Crystal	Space group	System	Theory	Wire-grid extinction ratio at 193 nm [dB]	Wire-grid transmittance at 193 nm [%]
rhombohedral CdSnBiSb	R3m, #160	-	Meep, on r2SCAN+rVV10	8.6	26
CuV2O6	P-1	-	Meep, on r2SCAN+U with the gap of HSE06	38.5	25
cubic Ni<sub>7</sub>Al	Fm-3m, #225	-	Meep, on r2SCAN	15.9	28
D03 Ni<sub>3</sub>Sn	-	-	Meep, on r2SCAN	24.9	29
3R-calcium disilicide	-	-	Meep, on r2SCAN	12.8	29
tetragonal LaCoGe	P4/nmm, #129	-	Meep, on r2SCAN	18.0	28
orthorhombic BiIn<sub>2</sub>Te<sub>3</sub>	Immm, #71	-	Meep, on r2SCAN+rVV10	14.9	25
cubic ordered In<sub>0.75</sub>Al<sub>0.25</sub>As	P-43m, #215	gap: HSE06, wavelength: 193, period: 100, width: 30, height: 300	Meep, on r2SCAN+rVV10 with the gap of HSE06	39.8	17